When the initial uptake of bis(ethylcyclopentadienyl)ruthenium with no inhibitor on amorphous MoO3 with 4.1 OH per nm² (a model of molybdenum's native oxide) versus methylated amorphous SiO2 (a model of SiOCH), with 2.8 Si-CH3 and 1.4 OH per nm² (partial pressure of the precursor: 10 Pa) is calculated with transition-state theory on rev-vdW-DF2//r2SCAN+rVV10 (no better than guessing on published processes) (remark: this method missed its lab check on sticking probabilities; first steps on ideal surfaces, not a film's selectivity; one patch of a glass that a learned potential made; the limits are for a further step that takes 1 s or no time; the slab may have a lower form; this approach missed its lab check on selectivity; uptake on SiOCH may be too high), the lower limit of log10 of the uptake rate on oxidised Mo over that on SiOCH (150 °C) is 12.2 and the upper limit of log10 of the uptake rate on oxidised Mo over that on SiOCH (150 °C) is 22.0.